Computed values

| Crystal | Space group | System | Functional | Remark | Result |
|---|---|---|---|---|---|
| Li6O2ClBr | P4/mmm | neutral Li vacancy (2-fold site), 30-atom cell | AM05 | - | net μ$_{spin}$ per cell 0.946 μ_B; largest local magnetic moment (spin contribution) 0.306 μ_B |
| AlGaO$_{3}$ | P$\bar{1}$, No. 2 | Pb$_\text{Al}$ defect, 1 out of 6 | DFT (PBEsol) | doubtful | net μ$_{spin}$ per cell 0.955 μ_B |
| WMoSe4 | P-1 | Bi substituting for Mo, 1 in 4 | DFT (PBE) | doubtful | net μ$_{spin}$ per cell 0.250 μ_B; largest local magnetic moment (spin contribution) 0.064 μ_B |
| trimagnesium diantimonide | P$\bar{3}$m1, No. 164 | neutral F$_\text{i}$ defect, 30 atoms per supercell | hybrid DFT (HSE06) | doubtful | net μ$_{spin}$ per cell 0.000 μ_B; largest local magnetic moment (spin contribution) 0.000 μ_B |
| ordered Mg$_{0.75}$Cd$_{0.25}$F$_{2}$ | P2/m, No. 10 | neutral v$_\text{Mg}$ defect (site 2 of 2), 24 atoms per supercell | DFT (PBEsol) | - | net μ$_{spin}$ per cell 2.001 μ_B; largest local magnetic moment (spin contribution) 0.242 μ_B |
| spinel magnesium chromite | - | Mn$_\text{Cr}$ defect, x_Mn = 12.5% | DFT (r2SCAN) | not the ground state | net μ$_{spin}$ per cell 25 μ_B; largest local magnetic moment (spin contribution) 3.760 μ_B |
| Rb2IrF6 | P-3m1 | neutral F interstitial, 27-atom cell | DFT (r2SCAN) | - | net μ$_{spin}$ per cell 2 μ_B; largest local magnetic moment (spin contribution) 0.528 μ_B |
| Sn3GeO8 | Pmmm | neutral F interstitial, 24-atom cell | r²SCAN+rVV10 | - | net μ$_{spin}$ per cell 1 μ_B; largest local magnetic moment (spin contribution) 0.645 μ_B |
| chalcopyrite AISe | - | neutral Se$_\text{Ag}$ defect, 32 atoms per supercell | r²SCAN+rVV10 | - | net μ$_{spin}$ per cell 1 μ_B; largest local magnetic moment (spin contribution) 0.360 μ_B |
| ZrSnS$_{4}$ | P3m1, No. 156 | P$_\text{S}$ defect (site 4 of 4), 1 out of 16 | DFT (LDA) | doubtful: the moment doesn't fit the electron count, so bands are partly filled on this k-mesh | net μ$_{spin}$ per cell 0.895 μ_B; largest local magnetic moment (spin contribution) 0.152 μ_B |
| SnHfO$_{4}$ | Cmmm, No. 65 | neutral v$_\text{Hf}$ defect, 24 atoms per supercell | DFT (PBEsol) | - | net μ$_{spin}$ per cell 3.937 μ_B; largest local magnetic moment (spin contribution) 0.595 μ_B |
| CaCH2O3Cl | C2/m | neutral Cl vacancy, 32-atom cell | DFT (PBEsol) | - | net μ$_{spin}$ per cell 1 μ_B; largest local magnetic moment (spin contribution) 0.096 μ_B |
| Ru11Pt | Pmm2 | Fe substituting for Ru (site 1 of 7), 4.55% Fe | DFT (PBE) | doubtful | net μ$_{spin}$ per cell 1.774 μ_B |
| InGaPAs | R3m | Ge substituting for In, 1 in 7 | TASK | doubtful: the moment doesn't fit the electron count, so bands are partly filled on this k-mesh | net μ$_{spin}$ per cell 0.557 μ_B; largest local magnetic moment (spin contribution) 0.069 μ_B |
| ordered Sn$_{0.5}$Ge$_{0.5}$S$_{2}$ | P3m1, No. 156 | In$_\text{Sn}$ defect, 1 out of 4 | DFT (LDA) | - | net μ$_{spin}$ per cell 0.948 μ_B; largest local magnetic moment (spin contribution) 0.130 μ_B |
| layered lithium niobite | - | F$_\text{O}$ defect, 1 out of 16 | WC | doubtful | net μ$_{spin}$ per cell 0.114 μ_B; largest local magnetic moment (spin contribution) 0.016 μ_B |
| ordered Ge$_{1.5}$Si$_{1.5}$N$_{4}$ | P$\bar{6}$, No. 174 | O$_\text{N}$ defect (next to 3 Ge), x_O = 6.25% | hybrid DFT (HSE06) | doubtful | net μ$_{spin}$ per cell 0.000 μ_B; largest local magnetic moment (spin contribution) 0.000 μ_B |
| ordered Bi$_{2}$Se$_{1.5}$Te$_{1.5}$ | Cm, No. 8 | Si$_\text{Bi}$ defect (site 3 of 4), 1 out of 12 | PBEsol+D3(BJ) | doubtful: the moment doesn't fit the electron count, so bands are partly filled on this k-mesh | net μ$_{spin}$ per cell 0.778 μ_B; largest local magnetic moment (spin contribution) 0.114 μ_B |
| Li$_{4}$PbSe$_{2}$I$_{2}$ | P4/mmm, No. 123 | neutral v$_\text{Se}$ defect, 36 atoms per supercell | DFT (PBE) | doubtful: the moment doesn't fit the electron count, so bands are partly filled on this k-mesh | net μ$_{spin}$ per cell 1.299 μ_B; largest local magnetic moment (spin contribution) 0.084 μ_B |
| GeSiO4 | C2 | Al substituting for Si, 12.5% Al | DFT (PBEsol) | - | net μ$_{spin}$ per cell 1 μ_B; largest local magnetic moment (spin contribution) 0.175 μ_B |
| Al$_{3}$BP$_{4}$ | Cm, No. 8 | neutral v$_\text{Al}$ defect (site 1 of 3), 32 atoms per supercell | PBE+D3(BJ) | doubtful: the cell, or its vacuum, may be too small for this result | net μ$_{spin}$ per cell 0.972 μ_B; largest local magnetic moment (spin contribution) 0.329 μ_B |
| Cs$_{2}$Tl$_{2}$Cl$_{3}$F$_{3}$ | R3m, No. 160 | Si$_\text{Tl}$ defect (site 1 of 2), 1 out of 6 | DFT (PBE) | - | net μ$_{spin}$ per cell 1 μ_B; largest local magnetic moment (spin contribution) 0.217 μ_B |
| ordered Hg$_{0.25}$Zn$_{0.75}$S | P$\bar{4}$m2, No. 115 | Bi$_\text{S}$ defect (next to 4 Zn), (001) biaxial strain ε$_{∥}$ = +1.2% (ordered-cell indexing), 1 of 16 sublattice sites | HSE06+D3(BJ) | doubtful | net μ$_{spin}$ per cell 1 μ_B |
| α-bismuth iron oxide | - | Pb$_\text{Fe}$ defect, 1 out of 6 | PW91 | - | net μ$_{spin}$ per cell 4 μ_B; largest local magnetic moment (spin contribution) 3.835 μ_B |
| ordered Hf$_{0.5}$Zr$_{0.5}$O$_{2}$ | P$\bar{4}$m2, No. 115 | Cu$_\text{Zr}$ defect, 1 out of 4 | RPBE | - | net μ$_{spin}$ per cell 3 μ_B; largest local magnetic moment (spin contribution) 0.912 μ_B |
| Ge$_{2}$SiN$_{4}$ | R3m, No. 160 | neutral v$_\text{Ge}$ defect (6-fold site), 28 atoms per supercell | DFT (PBEsol) | - | net μ$_{spin}$ per cell 3.965 μ_B; largest local magnetic moment (spin contribution) 0.469 μ_B |
| ordered Si$_{0.5}$Sn$_{0.5}$ | R$\bar{3}$m, No. 166 | Co$_\text{Si}$ defect, 1 out of 14 | DFT (PBE) | - | net μ$_{spin}$ per cell 1 μ_B; largest local magnetic moment (spin contribution) 0.821 μ_B |
| ordered MoS$_{0.5}$Se$_{1.5}$ | P3m1, No. 156 | Nb$_\text{Mo}$ defect (next to 6 Se), x_Nb = 12.5% | hybrid DFT (HSE06) | doubtful | net μ$_{spin}$ per cell 0.500 μ_B; largest local magnetic moment (spin contribution) 0.127 μ_B |
| hafnium germanate | I4$_{1}$/a, No. 88 | Nb$_\text{Ge}$ defect, 1 out of 4 | revPBE | - | net μ$_{spin}$ per cell 1 μ_B; largest local magnetic moment (spin contribution) 0.727 μ_B |
| ScCl3 | - | S substituting for Cl in a sheet, 1 in 24 | DFT (PBE) | - | net μ$_{spin}$ per cell 1 μ_B; largest local magnetic moment (spin contribution) 0.601 μ_B |
| hafnium nitride bromide | - | Se$_\text{Br}$ defect in a sheet, 1 out of 8 | DFT (PBEsol) | doubtful | net μ$_{spin}$ per cell 1 μ_B; largest local magnetic moment (spin contribution) 0.317 μ_B |
| Li$_{2}$NiW$_{2}$O$_{8}$ | P$\bar{1}$, No. 2 | neutral v$_\text{W}$ defect, 26 atoms per supercell | revPBE | - | net μ$_{spin}$ per cell 4 μ_B; largest local magnetic moment (spin contribution) 0.933 μ_B |